Calculated properties

- Co(0001) (clean surface), ordered monolayer of the alcohol C12H26O (R-OH → RO* + ½ H2, R = dodecyl), surface density 3.81 molecules per nm², 1 in each cell: r²SCAN+rVV10 on rev-vdW-DF2 geometries (remark: not checked against measurements) reaction energy per molecule (from the uncoated surface and the gas, negative if favourable) -1.81 eV, work function of the uncoated surface 5.12 eV
- Ni2Si (Pnma, #62), indium diffusing by the vacancy mechanism, substitutional on the Ni site, paired with a Ni vacancy, b < a < c setting: optB86b-vdW on r²SCAN geometries (remark: not checked against measurements) solute-vacancy binding energy (positive if they attract) 0.41 eV
- InF3 (01-12), ligand transfer F* + Si(CH3)3(NMe2) → NMe2* + SiF(CH3)3, which hands NMe2 to a top In atom (originally bonded to 6 F), surface unit cell of 1.17 nm²: r²SCAN+rVV10 N-In distance at the transition state (a bond that the reaction forms) 2.23 Å, Si-F distance at the transition state (a bond that the reaction forms) 1.97 Å, Si-N distance at the transition state (a bond that the reaction breaks) 2.04 Å, F-In distance at the transition state (a bond that the reaction breaks) 3.04 Å, lower bound on the transition state's imaginary frequency 41 cm-1
- atomic I adsorbed on Ni/Si-terminated NiSi(111) precovered with 1.9 Me-amd per nm², 1.54 nm² cell, Me-amd: N,N'-dimethylacetamidinate: rev-vdW-DF2 (remark: the layer rearranges into a higher form than its reference, and a lower one may exist; the search may have missed a lower arrangement of the layer) net Bader charge on the adsorbate -0.51 e, work function change on adsorption 0.20 eV, highest harmonic wavenumber of the adsorbate 116 cm-1
- one Br atom on free-standing graphene with a four-atom hole (one C and its three neighbours) whose 6 rim atoms each carry one H, at the transition state for permeation: r²SCAN+rVV10 harmonic wavenumber of the guest with the sheet held still (highest mode) 236 cm-1, harmonic wavenumber of the guest with the sheet held still (2nd highest mode) 193 cm-1
- Ge, pair made of a germanium vacancy and a substitutional indium dopant, using measured cell parameters, net charge -3: DFT-r2SCAN (remark: such values missed their lab check; one k-point can split like atoms by about 0.3 eV) initial-state Ge 2p binding-energy shift from the perfect crystal (mean over 6 atoms 2.8 Å from the defect's centre) -0.93 eV, initial-state Ge 2p binding-energy shift from the perfect crystal (mean over 5 atoms 4.2 Å from the defect's centre) -0.72 eV, initial-state Ge 2p binding-energy shift from the perfect crystal (mean over 5 atoms 4.9 Å from the defect's centre, the lower in value of 2 sorts there) -0.44 eV, initial-state Ge 2p binding-energy shift from the perfect crystal (one atom 4.9 Å from the defect's centre, the higher in value of 2 sorts there) -0.41 eV
- Al(111) (clean surface), ordered monolayer of the phosphonic acid C12H11O3P (R-PO(OH)2 → RPO3H* + ½ H2, R = biphenyl-4-yl), surface density 4.84 molecules per nm², 2 in each cell: r²SCAN+rVV10 on rev-vdW-DF2 geometries (remark: this kind of calculation missed its lab check; such changes were mostly too negative; a thicker slab binds a little more weakly) change in work function on coating -2.31 eV
- gaseous Si(CF3)Cl2, name: dichloro(trifluoromethyl)silicon: binary-encounter-Bethe (BEB) theory on G0W0 levels//ωB97X-D3(BJ) (remark: this method missed its lab check) peak total electron-impact ionization cross section 13.9 Å²